Computed values

Crystal  Symmetry  Functional  Remark  Result
C40 TaGe2(0001)/hexagonal KSnAs(10-10) interface  -  r²SCAN+rVV10  -  shortest distance across 2.36 Å; interface dipole 1.59 eV
CuPd(110)/CaTiO3(001) (orthorhombic perovskite type)  -  r²SCAN+rVV10  -  spacing 1.73 Å
Er2MgSi2  P4/mbm  r2SCAN  -  formation energy -0.8 eV/atom
rhombohedral Y2C(0001)/tetragonal ZrO2(101) interface  -  r²SCAN+rVV10  this method failed a lab check: work of separation  work of separation 2.13 J/m²
L12 ThRh3(110)/half-Heusler NdPdBi(110) interface  -  r²SCAN+rVV10  this method failed a lab check: work of separation  work of separation 2.89 J/m²
film of fcc Al(100) on orthorhombic SrCaSn(101), coincidence cell 3  -  r²SCAN+rVV10 with HSE06 band edges  this method failed a lab check: a barrier's change between two metals on one substrate  electron barrier 0.0616 eV; hole barrier 0.558 eV
1L-LaOI/1L-ZrSSe  -  r²SCAN+rVV10  -  binding energy 11.5 meV/Å²; spacing 3.60 Å; interface dipole -0.119 eV
hexagonal MoS2(0001)/tetragonal ZnF2(101) interface  -  r²SCAN+rVV10  -  work of separation 0.338 J/m²; shortest distance across 2.93 Å; interface dipole -0.157 eV